Computed values

| formula | space group | theory | remark | electronic thermal conductivity at 300 K from the Wiedemann–Franz law (r2SCAN) [W/m·K] | κ_lat along the a axis at 300 K from the phonon Boltzmann equation in r2SCAN [W/m·K] | r2SCAN lattice thermal conductivity κ_L in the b direction at 300 K from the phonon Boltzmann equation [W/m·K] | c-axis lattice thermal conductivity at 300 K from the Boltzmann transport equation with r2SCAN [W/m·K] | lattice contribution to the thermal conductivity at 300 K (directional average, single isotope per element, r2SCAN + BTE) [W/m·K] | κ_L along the highest-κ direction at 300 K (r2SCAN, BTE) [W/m·K] |
|---|---|---|---|---|---|---|---|---|---|
| niobium nitride Nb3N2 | R-3c | r2SCAN+rVV10 | without scattering by electrons; metallic, and in good metals electrons carry most of the heat; the lattice part leaves out scattering by electrons, so may be too high | 16.00 | 61.32 | 61.32 | 61.57 | 61.46 | 61.57 |